Computed values

1. the gas-phase reaction MoCl5(SMe) → MoCl5 + SMe: PBE0-D3(BJ) d(Mo-S) to the leaving ligand in the reactant 2.332 Å, total Mayer-Wiberg bond order to the leaving ligand 1.14, reciprocal of the compliance constant of the bond that breaks 31 N/m, net Bader charge on the leaving group in the reactant -0.06 e, electronic dissociation energy to unrelaxed fragments 176 kJ mol⁻¹
2. gas-phase reaction MoF5(SH) → MoF5 + SH: PBE0-D3(BJ) d(Mo-S) to the leaving ligand in the reactant 2.337 Å, total Mayer-Wiberg bond order to the leaving ligand 1.17, reciprocal of the compliance constant of the bond that breaks 223 N/m, net Bader charge on the leaving group in the reactant -0.17 e, electronic dissociation energy to unrelaxed fragments 233 kJ mol⁻¹
3. the gas-phase reaction MoCl5(SMe2) → MoCl5 + Me2S: PBE0-D3(BJ) d(Mo-S) to the leaving ligand in the reactant 2.644 Å, total Mayer-Wiberg bond order to the leaving ligand 0.40, reciprocal of the compliance constant of the bond that breaks 71 N/m, net Bader charge on the leaving group in the reactant 0.21 e, electronic dissociation energy to unrelaxed fragments 143 kJ mol⁻¹